Calculated properties

Ba5InGa2 (I4/mcm) by r²SCAN+SOC → N(E) within ~0.4 eV of E$_{F}$ 1.022 states/eV per atom
MgTiPdIn (P4mm), neutral In vacancy, 32-atom cell by N12 → N(E) within ~0.4 eV of E$_{F}$ 0.892 states/eV per atom
IrTiSc (P31m) by MVS → N(E) within ~0.4 eV of E$_{F}$ 0.937 states/eV per atom
Mg4PtSi2 (R-3m) by HSEsol → N(E) within ~0.4 eV of E$_{F}$ 0.299 states/eV per atom
BaSr (P63/mmc) by DFT-HSE06 → N(E) within ~0.4 eV of E$_{F}$ 1.234 states/eV per atom
AgTeF6 (Fm-3m) by DFT-HSE06 → N(E) within ~0.4 eV of E$_{F}$ 0.148 states/eV per atom
Ti3Ni13 (P-6m2), Fe substituting for Ni (next to 8 Ni and 4 Ti), 1 in 39 by DFT-r2SCAN → N(E) within ~0.4 eV of E$_{F}$ 0.765 states/eV per atom, spin polarisation of the electronic states near the Fermi level -54.52 %, total spin moment per cell 12.1 μ_B, largest local magnetic moment (spin contribution) 2.640 μ_B
VTi$_{2}$Ge$_{2}$ (P4/mbm), neutral Ge-on-vanadium antisite, calculated in a cell of 30 atoms by DFT-PBEsol → N(E) within ~0.4 eV of E$_{F}$ 0.611 states/eV per atom
B$_{7}$N$_{5}$P$_{2}$ (R3m), Te dopant on a P site (site 1 of 2), x_Te = 25% by AM05 → N(E) within ~0.4 eV of E$_{F}$ 0.085 states/eV per atom
ZnIr$_{2}$Sr (R$\bar{3}$m), Fe dopant on an Ir site, 1/16 substitution by DFT-PBEsol → N(E) within ~0.4 eV of E$_{F}$ 0.659 states/eV per atom, spin polarisation of the electronic states near the Fermi level -5.03 %, total spin moment per cell 2.36 μ_B, largest local magnetic moment (spin contribution) 2.300 μ_B
Ti$_{5}$Nb$_{3}$C$_{8}$ (R3m) by HISS → N(E) within ~0.4 eV of E$_{F}$ 0.184 states/eV per atom
CuRh$_{2}$Si (Fm$\bar{3}$m), Zn dopant on a Cu site, 1/8 substitution by DFT-PBEsol → N(E) within ~0.4 eV of E$_{F}$ 0.387 states/eV per atom
Sn$_{8}$InCu$_{2}$Au$_{5}$ (P$\bar{1}$), Pd dopant on a Cu site, 1/4 substitution by SG4 → N(E) within ~0.4 eV of E$_{F}$ 0.386 states/eV per atom
Cu$_{2}$In$_{3}$TlCl$_{4}$Br$_{4}$ (Amm2) by DFT-PBEsol → N(E) within ~0.4 eV of E$_{F}$ 0.455 states/eV per atom
CuAu-type IrNb, As dopant on an Ir site, 1/16 substitution by r²SCAN+SOC → N(E) within ~0.4 eV of E$_{F}$ 0.738 states/eV per atom
Ca2PdAuAl2Ge2 (Pm) by r²SCAN-L → N(E) within ~0.4 eV of E$_{F}$ 0.316 states/eV per atom